First-principles data

We ran DFT (r2SCAN) on Mg5S3Te2 (space group Immm, No. 71) and found that its volume is 21 Å³/atom.
When Y4SnSbSe2 (space group P2/m) is calculated with DFT (r2SCAN), the volume is 27 Å³/atom.
When LiAg3Lu4Te8 (space group P-3m1, No. 164) is calculated with PET-MAD-S 1.6 (machine-learned potential), the volume is 28 Å³/atom.
We ran hybrid DFT (HSE06) on Sr2ScSbO6 (space group P21/c) and found that its volume is 13 Å³/atom.
We ran DFT-PBEsol on SrBa2PbTe4 (space group P2/m, No. 10) and found that its volume is 38 Å³/atom.
When In3Ga2Sn2 (space group C2/m, No. 12) is calculated with DFT-PBEsol, the volume is 24 Å³/atom.
We ran DFT-PBEsol on NaCuZrTe3 (space group Pnma, No. 62) and found that its volume is 26 Å³/atom.
When HfAu5 (space group C2/m, No. 12) is calculated with DFT (r2SCAN), the volume is 18 Å³/atom.
When KRbSn2S2O (space group C2/m, No. 12) is calculated with DFT (r2SCAN), the volume is 31 Å³/atom.
We ran PET-OMat-S (machine-learned potential) on Pd2FePt3Co2Ni2 (space group I4mm) and found that its volume is 13 Å³/atom.
We ran hybrid DFT (HSE06) on Y4SnSiS2 (space group I-4m2, No. 119) and found that its volume is 24 Å³/atom.
When Y5N (space group R-3m) is calculated with PET-OMAD-S (machine-learned potential), the volume is 25 Å³/atom.